compound  system  theory  remark  result
amorphous SiO2 capacitor with Ru(0001) electrodes and 1.1 excess O atoms per nm²  model's 11 Ru atoms bonded to nine Ru and one O in the electrode in a stack  PBEsol on r²SCAN geometries  atoms' shifts narrowly missed their lab check; one small model of the interface  average initial-state shift of the ruthenium 3d binding energy with respect to its mean value inside the electrode -0.11 eV; min. initial-state Ru 3d BE shift vs. the mean BE inside the electrode -0.24 eV; maximum initial-state Ru 3d core-level shift relative to the mean line inside the electrode 0.09 eV
the gas-phase dissociative electron attachment e⁻ + NbO2F → NbO2⁻ + F  -  r²SCAN-D4//ωB97X-D3(BJ)  not checked against measurements  0 K thermochemical limit for the reaction 4.42 eV
(001)-stacked superlattice of perovskite-structured SrTiO3 and BaTiO3  2 and 2 cation planes in turn, stress-free, space group Cm, pseudocubic axes a ≤ b  r²SCAN+rVV10  not checked against measurements; omits the quantum motion that keeps real SrTiO3 non-polar  average polar displacement of Ti along a 0.071 Å; polar displacement parallel to b averaged over titanium sites 0.071 Å; site-averaged Ti polar displacement δc 0.092 Å
the gas-phase addition MoOCl3 + BH3 → MoH(BH2O)Cl3  -  ωB97X-V  -  B–H distance in the product (broken bond) 2.90 Å; BO_Mayer(B–H) of the broken bond in the product 0.00; length of the newly formed Mo–H bond in the product 1.64 Å; product Mayer bond order for the newly created Mo–H bond 0.92; length of the newly formed B–O bond in the product 1.33 Å; product Mayer bond order for the newly created B–O bond 1.35
a-SiO2 with OH coverage of 4.1 nm⁻²  N atom (in C4H12NSi; bonded to 2 C and Si; accepting an H bond from O) of the adsorbed product of the step O-H* + SiH2(NEt2)2 → O-SiH2(NEt2)* + HNEt2, coverage 0.69 per nm²  PBEsol ΔSCF on r²SCAN+rVV10 geometries  not checked against measurements; one small patch, and a learned potential made the glass; the surface is metastable, as it has a lower form; the product may have lower forms  core-level N 1s binding-energy shift (relative to N bonded to 2 C and Si in gaseous SiH2(NEt2)2) 0.80 eV
gas-phase reaction CH3N(CH3)CH2CHNCH3 → HN(CH3)2 + CH2CHNCH2  -  CCSD(T)//PBE0-D3(BJ)  the same calculation in ωB97M-V missed its lab check on main-group barriers  activation enthalpy at 298 K (one step) 303.6 kJ/mol
bare Rh(111) slab  N atom (bonded to N, and to Rh of the surface) of intact adsorbed N2, coverage 1.01 per nm²  r²SCAN on r²SCAN+rVV10 geometries  -  ground-state QTAIM charge of N -0.54 e; Bader atomic charge q(N) in the core-hole final state, hole charge counted -0.78 e; Bader electrons gained by the adsorbate upon core-hole creation (overestimates the charge transfer) 0.90
first intermediate in the aqueous cleavage of the Si-O bond of SiF3-OAs(OH)2 (a cluster model of arsenic-doped oxide) by water (helped by H3PO4)  3 further explicit waters, etchant at 1 mol/L, associative path; at this point: adduct  ωB97M-V/SMD//B3LYP-D4  -  Si-O WBO (bond to leaving group) 0.73; partial charge on the central Si from IAO population analysis 2.01 e; net atomic charge of the leaving O from IAO population analysis -0.97 e
5-layer stack of BN in Ab Bc Ab Ca Ac stacking  sites lettered from the bottom, anions in capitals  LDA  not checked against measurements  in-plane lattice constant held at the single-layer value 2.489 Å; electrostatic potential of the top vacuum region relative to the bottom one -147.4 mV; P_2D (out of plane, positive upward) -1.305 pC/m
third transition state in the aqueous cleavage of the Si-Si bond of SiH2(OH)-SiH2F (a cluster model of silicon) by OH⁻  3 further explicit waters, etchant at 1 mol/L, associative path; at this point: H transfer  ωB97M-V/SMD//B3LYP-D4  -  partial charge on the central Si from IAO population analysis 1.35 e; net atomic charge of the leaving Si from IAO population analysis 0.49 e
O vacancy holding two H in amorphous Ga-Zn oxide (Ga:Zn = 1:1)  mean over sites  HISS  a learned potential made the glass; not checked against measurements  ΔE‡ of the lowest-barrier H hop among metals, defect charge 0 1.12 eV; lowest energy barrier for two metal-bonded hydrogen atoms to combine into H2 in a single hop (charge state 0) 1.61 eV; lowest energy barrier for converting two metal-bonded hydrogen atoms into one metal-bonded hydrogen and a hydroxyl group in a single hop (charge state 0) 1.75 eV
gaseous In(OiPr)⁻  doublet, anion of: isopropoxoindium  ωB97X-D3(BJ)  -  d(In–O) 2.110 Å
amorphous oxide of In and Ga in the atomic ratio 1:5  O atom (bonded to 3 Ga; 2.81 Å from the defect) (the higher in coupling of 2 such) at interstitial H (charge +1; as a hydroxyl; nearest metals Ga at 2.5 Å, Ga at 2.5 Å, Ga at 2.7 Å, Ga at 2.8 Å and Ga at 3.1 Å)  LAK on r²SCAN geometries  such values missed their lab check; a learned potential made the glass  ¹⁷O QCC (C_Q) 5.62 MHz
a-InGaZnO4 obtained at a quenching rate of 3 K ps⁻¹  O atom (bonded to 2 In and 2 Ga; 2.84 Å from the defect) at an O vacancy holding one H (charge -1; as H on metal; the missing O was bonded to 3 In; nearest metals In at 1.9 Å, In at 1.9 Å, In at 2.0 Å, Zn at 2.9 Å and Ga at 3.5 Å)  HSE06 on r²SCAN geometries  such values missed their lab check; a learned potential made the glass; metals trap two of the electrons, and in HSE06 such forms are almost never as stable as charge +1; includes a lasting rearrangement of the glass  ¹⁷O QCC (C_Q) -3.91 MHz
the aqueous cleavage of the Si-N bond of Si(NH2)F2-NH2 (a cluster model of silicon nitride) by H3PO4  3 further explicit waters, etchant at 1 mol/L, associative path  r²SCAN-D4/SMD//B3LYP-D4  this method missed its lab check; in ωB97M-V/SMD it lies below a neighboring minimum, so is no barrier from that side  G_rel of the 2nd TS (H transfer, 25 °C, reference: reactants at infinite separation) 10.1 kJ/mol; Gibbs free energy change from the isolated reactants to the fifth transition state, which involves 2 hydrogen transfers, at 25 °C -94.0 kJ/mol
P_Sc in ScSi(010) (Sc termination, depth 4.8 Å)  axes c < a < b, P relaxes off the site  BEEF-vdW on rescaled rev-vdW-DF2 geometries  the same calculation in rev-vdW-DF2 missed its lab check on pure metals  E_form(P_Sc) with respect to PH3(g) − 3/2 H2(g) and solid Sc 2.79 eV